Q: What does a mean-field microkinetic model on r2SCAN+rVV10//rev-vdW-DF2 (worse than guessing on published processes) give for thermal ALD of Cu on Cu(111) from [Cu(iPr-amd)]2, then O2, then H2 (doses: 10 Pa for 2 s then 100 Pa for 10 s then 100 Pa for 10 s, with 5 s purges, iPr-amd: N,N'-diisopropylacetamidinate) (remark: this model missed its lab check; the precursor already loosens a ligand as it lands; the model has no sink for the precursor's carbon, so any that stays limits growth; saturation is unsure, as dense layers rebuild the surface; unlimited, CVD-like growth from an endless supply of gas, with solid C favoured)?
A: The net Cu deposition per ALD cycle at 300 °C is 110000 atoms/nm² and the net Cu deposition per ALD cycle at 400 °C is 200000 atoms/nm².